Calculated properties

| Compound | Case | Method | Remark | ¹¹⁵In quadrupole coupling C_Q (eQV_zz/h) [MHz] |
|---|---|---|---|---|
| amorphous InGaZnO4 | In atom (bonded to 5 O; 3.86 Å from the defect) at interstitial H (charge -1; as H on metal; nearest metals Zn at 1.7 Å, In at 1.9 Å, Zn at 2.7 Å, In at 2.9 Å and Ga at 3.3 Å) | HSE06 on r2SCAN geometries | such values missed their lab check, which had only other elements; a learned potential made the glass; usually not the lowest form at this charge; includes a lasting rearrangement of the glass | -102 |